First-principles data

GaAs (gallium arsenide) [F-43m], Mg_Ga at the As core of the 30° Shockley partial dislocation, Burgers vector 1/6⟨112⟩, line along ⟨110⟩, glide plane (111), core structure: glide set, with its core atoms paired along the line, one defect per 16.0 Å of line by DFT (r2SCAN) -> distance between magnesium and its closest atom in the bulk, charge -1 2.54 Å, net charge on the magnesium atom from Löwdin population analysis, for the bulk defect with total charge -1 1.43 e
RuAl (ruthenium aluminide) [Pm-3m], magnesium on an aluminum site at an antiphase domain boundary lying on (110), shift vector 1/2[1-11], laterally offset from the ideal fault structure by DFT (r2SCAN) -> nearest-neighbor distance of Mg on the site nearest the fault plane 2.611 Å, Mg nearest-neighbour distance far from the fault plane 2.631 Å, defect relaxation volume away from the fault, in the bulk-like region 3.0 Å3